PtAg2Cu3 in P2/m, #10 by DFT-PBEsol → lowest q = 0 optical phonon frequency ν_opt (minus sign if imaginary) 56.62 cm^-1
Ba6SSe3Te2 in C2/m, #12 by PET-OMAD-S (machine-learned potential) → Hill-averaged shear modulus G_H 19.85 GPa, E_Hill 50.30 GPa, Poisson's ratio from the Hill-averaged bulk and shear moduli 0.267, v_L (polycrystal) 3.513 km s⁻¹, shear sound speed (polycrystalline) 1.981 km s⁻¹, θ_D^el 197.1 K
Ba2ZnCdSn2 in C2/m, #12 by DFT (LDA) (remark: doubtful: it includes the strain energy of another functional's geometry) → alloy formation enthalpy from the P63/mmc parent compounds BaZnSn and BaCdSn 3.961 meV per atom
MgIrGa in I4mm, #107, -1% biaxial strain in the (001) plane by DFT-r2SCAN → lowest q = 0 optical phonon frequency ν_opt (minus sign if imaginary) 173.9 cm^-1